Calculated properties

Crystal & Symmetry & Functional & Result \\
\hline
ordered Mg₀.₅Cd₀.₅O & Pna2₁, orthorhombic & r²SCAN & electron density-of-states effective mass 0.29 m_e; minimum directional electron effective mass 0.29 m_e; electron effective mass in the heaviest direction 0.31 m_e; CB to CB+1 separation ΔE at the CBM k-point 3.69 eV; m*_DOS,h 10.02 m_e; mh* along the lightest direction 5.15 m_e \\
Zr₃AsSe₃ & Cm, monoclinic & r2SCAN, from the Fermi surface & ⟨ħω_p⟩ 2.65 eV \\
3R-zirconium(II) chloride & - & r²SCAN & splitting between the top two valence bands at the VBM 3.00 eV; minimum interband spacing to the next-higher band over near-edge electron states 0.53 eV; smallest separation ΔE_min to the next band for near-edge hole states 3.00 eV; average effective mass of the heavier carrier (r2SCAN) 0.86 m_e; r2SCAN-calculated electron vs. hole anisotropy contrast 8.7 \\
Hg₄In₇ & P4/mmm, tetragonal & r²SCAN & V/N 26.4 A^3/atom \\
TlGaSn₂Te₆ & P1, triclinic & r2SCAN+rVV10 & V/N 36.1 A^3/atom \\
Ti₂CN & R-3m, rhombohedral & r²SCAN & α²F-weighted log-average phonon energy from r2SCAN 42.9 meV; λL (clean limit, r2SCAN) 38 nm; clean-limit coherence length (r2SCAN) 321 nm; superconducting gap variation over the Fermi surface (r2SCAN) 56 %; r2SCAN product λ⟨ω²⟩ of EPC constant and mean square phonon frequency 1208 meV² \\
BaAg₂Te₂ & Pnma, orthorhombic & HSE & calculated band gap Eg 1.47 eV \\
KWOF₅ & Cm, monoclinic & HSE & calculated lowest direct bandgap 6.01 eV \\